DFT results

PET-OMAD-S+D3(BJ) (machine-learned potential) predicts that the (11-20) surface of TiSi3C4 (space group P3m1, trigonal) (6.3 Å thick) has a surface energy σ of 2.80 J/m^2.